Task: estimate the transition-state theory on optB88-vdW//r²SCAN+rVV10 result for the reaction MoCl5 → MoCl4* + Cl* at a full inhibitor layer of acetylacetone (enol) (bound by Hacac + OH* → C5H7O2* + H2O; 3.3 per nm²), less one molecule per cell, on amorphous HfO₂ surface with an OH density of 6.7 nm⁻² (1.19 nm² cell, gas at 10 Pa) (remark: not checked against measurements; from a constrained structure, not a true saddle; one patch of a glass that a learned potential made; the top may be a constrained point on the way into the layer; with estimated vibrations).
Answer: log10 of the rate constant of the reaction from the adsorbed state in s⁻¹ (400 °C) 7.6

Task: estimate the r²SCAN + defect scattering theory result for the Zn(Si) defect in orthorhombic titanium disilicide (TiSi₂) (space group Fddd, #70) (with a the shortest axis and c the longest) (remark: not checked against measurements).
Answer: residual resistivity in the dilute limit (averaged over directions) 7.95 μΩ cm per at.%, residual resistivity in the dilute limit (along a) 7.79 μΩ cm per at.%, residual resistivity in the dilute limit (along b) 7.84 μΩ cm per at.% and residual resistivity in the dilute limit (along c) 8.22 μΩ cm per at.%

Task: estimate the r²SCAN+rVV10 result for the ligand transfer F* + TiCl4 → Cl* + TiFCl3, which hands Cl to a top Al atom (originally bonded to 3 O and 3 F) on fluorinated α-Al2O3(0001), with 15.3 F per nm² (1.37 nm² cell) (remark: a surface atom is also pulled from its site; the product has a lower form).
Answer: length of the new Cl-Al bond in the product 2.06 Å

Q: What does r²SCAN+rVV10 give for the etch step (*O)3SiF + H2O(g) → (*O)2SiF(OH) + *OH (H2O breaking the Si-O back bond) on amorphous SiO₂ surface with an OH density of 4.1 nm⁻² (at a site where one Si atom starts bonded to F at 1.59, O at 1.60, O at 1.63, O at 1.63 Å, 1.45 nm² cell) (remark: this method missed its lab check on barriers; one patch of a glass that a learned potential made; one site of one small amorphous model; the reference surface relaxed to a lower form; the surface is metastable, as it has a lower form)?
A: The activation barrier (from the adsorbed state) is 1.45 eV, the transition-state energy (relative to the separated reactants) is 0.68 eV and the reverse barrier is 1.86 eV.

Q: What does ωB97M-V//ωB97X-D3(BJ) give for gaseous Pd(CO)4 (name: tetracarbonylpalladium) (remark: not checked against measurements)?
A: The vertical ionization energy is 8.86 eV, the adiabatic ionization energy is 7.96 eV, the adiabatic electron affinity (the anion is in loosely held pieces) is 0.32 eV and the anion vertical detachment energy (the anion is in loosely held pieces) is 0.84 eV.

Task: estimate the harmonic transition-state theory on r²SCAN+rVV10//rev-vdW-DF2 result for H atom transfer from adsorbed CH₃CHCH to the Si-terminated (112) surface of tetragonal MoSi₂, leaving CH₂CHCH* (remark: the same calculation in rev-vdW-DF2 missed its lab check on barriers).
Answer: log10 of the forward rate constant in s⁻¹ (200 °C) 6.1, log10 of the forward rate constant in s⁻¹ (300 °C) 7.0, log10 of the forward rate constant in s⁻¹ (400 °C) 7.7 and log10 of the backward rate constant in s⁻¹ (300 °C, per site at unit coverages) 3.8

Task: estimate the G0W0@r²SCAN + r²SCAN relaxation energies result for interstitial As in Al7BN8 (space group Cm) (an ordered alloy) (remark: a lower state may be missing; the host's gap may be too narrow; not converged with the cell's size; not checked against measurements).
Answer: transition level above valence band (+2/+1) 2.70 eV, transition level above valence band (+1/0) 3.37 eV, transition level above valence band (0/-1) 3.47 eV and transition level above valence band (-1/-2) 4.79 eV

Task: estimate the ωB97X-D3(BJ) result for gaseous Os(OH)2 (name: dihydroxoosmium) (remark: a ground state's spin is unsure).
Answer: zero-point energy 0.705 eV, lowest harmonic wavenumber 75 cm-1 and highest harmonic wavenumber 3876 cm-1

Task: estimate the rev-vdW-DF2 result for the reaction CHCHCHCHCH* → CHCHCCHCH* + H* on Ni-terminated δ-Ni2Si(100) (axes b < a < c) (remark: not checked against measurements).
Answer: reaction energy (each species adsorbed separately) 0.00 eV

Q: What does rev-vdW-DF2 give for the Rh(CH₂CHCH₂)(CO)* → Rh(CO)* + CH₂CHCH₂* reaction on silicon-terminated MnP-type RhSi(011) (axes b < a < c) (remark: this method puts whole depositions too far uphill)?
A: The reaction energy (each species adsorbed separately) is 0.32 eV.

Q: What does GGA-PBEsol give for the step along [001] on the (110) surface of W (space group Im-3m) (unreconstructed, one layer high, from the vicinal (750) surface with terraces 13.4 Å wide)?
A: The lowering of the step energy by relaxation (per period) is 258 meV, the number of missing neighbours per period (within 3.28 Å, beyond the terraces') is 2, the step period is 3.16 Å and the step height is 2.23 Å.

Task: estimate the HSE06 on r²SCAN geometries result for a Ga atom (neighbours O at 1.88, 1.88, 1.90 and 2.28 Å; H at 1.61 Å; nearest metal Ga at 2.97 Å; 1.61 Å from the defect) at an O vacancy holding one H (charge +1; as H on metal; the missing O was bonded to 3 Ga; nearest metals Ga at 1.8 Å, Ga at 2.2 Å, Ga at 2.4 Å, Ga at 3.3 Å and Ga at 3.5 Å) in amorphous gallium zinc oxide with an atomic Ga:Zn ratio of 5:1 (remark: such values missed their lab check; a learned potential made the glass).
Answer: quadrupole coupling C_Q of ⁷¹Ga -12.9 MHz and field-gradient asymmetry η 0.53

Q: What does r²SCAN+rVV10 give for the reaction SiH3* + H* → SiH2* + H2(g) (elimination from an adsorbed fragment; the group's H leaves with the other site's H, and its Si atom bonds to that site) at neighbouring atoms of two dimers in one row (Ge-SiH3 and Ge-H) on otherwise H-covered Si(001) with a (2×1) reconstruction (2.36 nm² cell) (remark: not checked against measurements)?
A: The reaction energy (to the separated products) is 1.06 eV, the reaction energy (to the adsorbed products, before desorption) is 1.01 eV and the desorption energy of the gaseous product is 0.04 eV.

Task: estimate the scalar-relativistic Hartree-Fock result for the isolated neutral Cl–Sn diatomic system (lowest electronic state found, head-on collision, by centre-of-mass energy) (remark: not checked against measurements).
Answer: distance of closest approach (at 1 eV) 1.864 Å, distance of closest approach (at 3 eV) 1.782 Å, distance of closest approach (at 10 eV) 1.614 Å, distance of closest approach (at 30 eV) 1.388 Å, distance of closest approach (at 100 eV) 1.085 Å and distance of closest approach (at 300 eV) 0.822 Å

Task: estimate the r²SCAN result for WSi₂ (C11b), (112)[11̄0] symmetric tilt GB, Si on W site (one antisite atom per 0.82 nm²) (remark: not checked against measurements).
Answer: Rice-Wang change in the work of separation per antisite atom (negative if embrittling) (antisite atom at its most stable site on either fracture surface) -1.57 eV, change in the work of separation per area (antisite atom at its most stable site on either fracture surface) -0.31 J/m² and free-surface segregation energy from a substitutional site in bulk WSi2 (negative if bound) (antisite atom at its most stable site on either fracture surface) -4.46 eV

Q: What does GGA-PBEsol give for randomly placed Al atoms on Ni sites in NiAl (space group Pm-3m) (2.8 per 100 lattice sites, or 6% of the Ni sites)?
A: The density is 5.85 g/cm³ and the volume change from the perfect crystal with as many sites (uncertain by 0.5 points or more) is 2.1 %.